DFT results

Task: estimate the r2SCAN+rVV10 result for the etch step (*Si)2(*SiH)SiH + HF(g) → (*Si)2SiHF + *SiH2 (HF breaking the Si-Si dimer bond) on Si(100)-(2×1):H with one H on each dimer atom (surface unit cell of 1.18 nm²).
Answer: Si-F separation at the saddle point (bond formed in the reaction) 2.06 angstrom, Si-H separation at the saddle point (bond formed in the reaction) 2.00 angstrom, interatomic F-H distance in the activated complex (bond cleaved by the reaction) 1.03 angstrom, Si-Si distance at the transition state, a bond that the reaction breaks 3.00 angstrom and ω_imag at the TS, lower bound on its absolute value 382 1/cm

Q: What does r2SCAN+rVV10 give for the etch step (*O)3SiF + HF(g) → (*O)2SiF2 + *OH (HF breaking the Si-O back bond) on amorphous SiO2 with 1.4 free OH per nm² (at the Si that starts bonded to F at 1.58, O at 1.62, O at 1.64 and O at 1.66 Å, whose 1.66 Å bond breaks, 1.45 nm² cell) (remark: one patch of a glass that a learned potential made; one site of one small amorphous model; the surface is metastable, as it has a lower form)?
A: The Si-F distance at the transition state (a bond that the reaction forms) is 2.08 Å, the O-H distance at the transition state (a bond that the reaction forms) is 1.25 Å, the fluorine–hydrogen separation in the transition state for the bond that breaks is 1.12 angstrom, the silicon–oxygen separation in the transition state for the bond that breaks is 1.83 angstrom and the lower bound on the wavenumber of the unstable (imaginary) mode at the TS is 523 1/cm.